[r²SCAN] Zr₆N₂O [P3̄1m, No. 162]: formation energy = -1.54 eV/atom
[LDA] TiGe₂O₆ [P3̄1m, No. 162], at the lattice parameters of TiSn₂O₆: calculated smallest direct gap = 1.706 eV
[PET-OMat-S (machine-learned potential)] Rh₂CoTi₃ [P4/mmm, No. 123]: formation energy = -0.63 eV/atom
[DD-r²SCANH] AlY₃GeO₈ [Cm, No. 8]: calculated band gap = 5.64 eV
[TM] Ag2CdSiTe4 [I-42m] (remark: doubtful: it includes the strain energy of another functional's geometry): formation energy = -0.05 eV/atom
[DSH] ordered Al₀.₅Ga₀.₅N [P4/nmm, No. 129], periodic 2/2 multilayer: calculated band gap = 3.95 eV
[r²SCAN] Bi₂ScNaO₆ [R3, No. 146], under biaxial strain of -1.5% in the (0001) plane (remark: doubtful): static dielectric constant = 21.2
[PET-OMAD-S (machine-learned potential)] PbSi₆C₇ [I4̄m2, No. 119]: volume = 11.3 Å³/atom